PBEsol run on In3Ga2P5 (C2), Se at the P position (site 1 of 3), on 1 of 15 sublattice sites finished: substitution energy = 0.51 eV
r²SCAN run on Cd5ZnSe3Te3 (P3m1), Sb substituting for Te (site 2 of 3), 1 in 9 finished: substitution energy = 1.80 eV
r²SCAN+rVV10 run on MnFe5Ni (R3m) (remark: doubtful: it includes the strain energy of another functional's geometry) finished: formation energy = 0.10 eV per atom
r²SCAN run on Sn3GeSi6 (R3m), Bi at the Sn position (site 2 of 3), on 1 of 12 sublattice sites finished: substitution energy = 1.10 eV
GAM run on BaSrIrBiO6 (P1) finished: net magnetic moment = 0.20 μB per atom
PBEsol run on Na4Al2Sc2Te5Se3 (Cm) finished: formation energy = -1.00 eV per atom
r²SCAN+rVV10 run on ZnSnSCl2 (Cmcm) finished: hole mass (harmonic mean over directions) = 1.764 m_e
PBEsol run on K2PtSb2 (010) surface (Cmcm), 14.5 Å thick film finished: ionization potential = 2.34 eV
HSE06 run on Rb2ThCl2I4 (C2/m), neutral vacancy on the I sublattice, 36-atom cell, chemical potentials of the pure elements (remark: doubtful: it includes the strain energy of another functional's geometry) finished: formation energy = 3.29 eV
PBEsol run on ScPtIn2 (Cmcm) finished: density of states within about 0.2 eV of the Fermi level = 0.439 states/eV per atom, shear modulus (Hill average) = 31.77 GPa, Young's modulus (Hill average) = 86.95 GPa, Poisson's ratio (Hill average) = 0.368, longitudinal speed of sound in a polycrystal = 3.974 km/s, transverse speed of sound in a polycrystal = 1.815 km/s
r²SCAN run on NaMgAsO4 (I-4), Mo at the As position, on 1 of 5 sublattice sites finished: calculated widest gap near the Fermi level = 4.079 eV, calculated gap between filled and empty levels = 0.508 eV
PBEsol run on SrV3O7 (Pmmn), Au at the vanadium position (10-fold site), doped with 16.7% gold finished: net spin moment of the cell = 2 μB, largest spin moment on one atom = 0.622 μB
r²SCAN run on SrCu2O3 (Pmmn), Br at the O position (6-fold site), on 1 of 24 sublattice sites finished: substitution energy = 3.56 eV
rev-vdW-DF2 run on Ta4SeS7 (Pm) (remark: doubtful: the cells may differ in a second way, such as a distortion that only some of them made, so their differences needn't come from the stated change) finished: density of states within about 0.4 eV of the Fermi level = 0.519 states/eV per atom, energy of mixing from TaSe2 and TaS2 in the R3m structure = 1.907 meV/atom
PBEsol run on AlBNP (P3m1) finished: calculated widest gap near the Fermi level = 1.129 eV, calculated gap between filled and empty levels = 1.129 eV
PBEsol run on SrAg2S2 (P-3m1) finished: mean electron effective mass = 0.14 electron masses
HSE06 run on RbBS3 (P21/c) finished: calculated band gap = 3.48 eV
PBEsol run on MnSbO4 (P2/c) finished: density = 6.154 g/cm³, mean distance to the nearest neighbour = 1.973 Å, lattice constant a = 4.591 Å, lattice constant b = 5.586 Å, lattice constant c = 5.064 Å, β of the conventional cell = 90.86 °
HSE06 run on Ti3Ta2Al2C3 (R-3m), neutral Al-on-Ti antisite (6-fold site), 40-atom cell finished: density of states within about 0.4 eV of the Fermi level = 0.232 states/eV per atom
vdW-DF2 run on Ba2LaRuO6 (R-3), Ta at the Ba position, on 1 of 6 sublattice sites finished: net spin moment of the cell = 6 μB, largest spin moment on one atom = 1.532 μB
PBEsol run on BaGdO2 (R-3m) finished: volume = 16.8 Å³ per atom
HSE06 run on Pd9Cu2Zn (P4/mmm), Al at the Zn position, on 1 of 4 sublattice sites finished: density of states within about 0.4 eV of the Fermi level = 0.656 states/eV per atom
r²SCAN run on CoNiSi4 (Pmmn), (100) surface, 5.6 Å film finished: work function = 4.98 eV
HSE06 run on In5AlAs4Sb2 (P3m1), Zn at the In position (site 2 of 5), on 1 of 15 sublattice sites finished: calculated widest gap near the Fermi level = 0.229 eV, calculated gap between filled and empty levels = 0.000 eV
LDA run on NiAl2 (100) surface (C2/m), 6.4 Å thick film finished: work function = 4.57 eV
RS-DDH run on Lu2ScAlO6 (R3), Pb at the Sc position, on 1 of 4 sublattice sites finished: calculated widest gap near the Fermi level = 2.309 eV, calculated gap between filled and empty levels = 1.858 eV, net spin moment of the cell = 1 μB, largest spin moment on one atom = 0.201 μB
r²SCAN run on In5AlN3P3 (P3m1) finished: lattice constant a = 3.795 Å, lattice constant c = 18.69 Å
HSE06 run on AlGeTe3 (Cmc21), 2D form, 1 monolayer (remark: doubtful: it includes the strain energy of another functional's geometry) finished: formation energy = -0.23 eV per atom
r²SCAN run on FeCo6Ni5 (001) surface (Immm), 5.2 Å thick film finished: surface energy = 2.47 J/m²
PBEsol run on IrCu7 (Fm-3m), Ag substituting for Cu (next to 10 Cu and 2 Ir), 1 in 28 finished: density of states within about 0.4 eV of the Fermi level = 0.509 states/eV per atom
HSE06 run on Ti2ZnO (001) surface (Cmcm), 6.2 Å thick film finished: work function = 3.55 eV
HSE06 run on MgIrGe (P4/nmm), Cu at the Ir position, on 1 of 8 sublattice sites finished: substitution energy = 1.64 eV